{"compound": "WMoCo", "space_group": "Imm2", "method": "DFT-HSE06", "computed band gap Eg [eV]": 0.00}
{"compound": "MgZn₆S₆Se", "space_group": "R3m", "system": "+1% (0001) biaxial strain", "method": "DFT-HSE06", "computed band gap Eg [eV]": 2.79}
{"compound": "SnSTe", "space_group": "F-43m", "method": "DFT-r2SCAN", "bulk modulus B0 [GPa]": 35}
{"compound": "NiGeO3", "space_group": "R-3", "system": "on the lattice of NiTiO3", "method": "DFT-HSE06", "maximum site-projected spin moment [μ_B]": 1.747}
{"compound": "AgCu₂BiF₈", "space_group": "I-4", "system": "uniaxial strain ∥ [110]: -1.2%", "method": "DFT-r2SCAN", "c lattice constant [Å]": 10.34, "density [g/cm^3]": 6.190, "mean distance to the closest neighbouring atom [Å]": 1.979, "shortest Cu nearest-neighbour distance [Å]": 1.903, "longest Cu–neighbour distance in the first coordination sphere [Å]": 1.911, "average transverse strain [%]": 0.527}
{"compound": "Ag2ZnAl2S5", "space_group": "Cm", "method": "DFT-r2SCAN", "enthalpy of formation [eV/atom]": -0.90}
{"compound": "MnInAsSe", "space_group": "R3m", "method": "DFT-PBEsol", "remark": "not the ground state; without LO-TO splitting", "maximum zone-center phonon frequency (no LO-TO splitting) [cm^-1]": 225}
{"compound": "PtTl2F6", "space_group": "P-3m1", "system": "+3% uniaxial strain along [1-100]", "method": "N12", "median photon energy hν for optical transitions [eV]": 6.586}
{"compound": "rhombohedral tetraaluminium tricarbide", "system": "applied [0001]–[11-20] shear of +3.38%", "method": "DFT-PBEsol", "computed minimum vertical band gap [eV]": 1.900}
{"compound": "PbHgS₂", "space_group": "P4/mmm", "system": "fixed PbCdS₂ cell", "method": "DFT-r2SCAN", "DOS within ~0.2 eV of EF [states/eV per atom]": 0.205, "mean carrier speed at the Fermi energy [10⁵ m/s]": 7.271}
{"compound": "LaPdPtGe2", "space_group": "I-4m2", "method": "AM05", "volume [Å³/atom]": 19.0}
{"compound": "Mg2LiCd3Cu2", "space_group": "C222", "method": "DFT-HSE06", "remark": "doubtful: it includes the strain energy of another functional's geometry", "enthalpy of formation [eV/atom]": -0.06}
{"compound": "SnPtO₄", "space_group": "Cmmm", "system": "-0.75% (100) biaxial strain", "method": "mBEEF", "volume [Å³/atom]": 11.4}
{"compound": "CH₃GeNO", "space_group": "Pnma", "method": "optB86b-vdW", "computed band gap Eg [eV]": 5.03}
{"compound": "Ta5C3P2", "space_group": "R-3m", "method": "DFT-PBEsol", "DOS within ~0.2 eV of EF [states/eV per atom]": 0.268}
{"compound": "Al₈C₂S₇O", "space_group": "Cm", "system": "+0.75% (010) biaxial strain", "method": "DFT-r2SCAN", "volume [Å³/atom]": 18.8}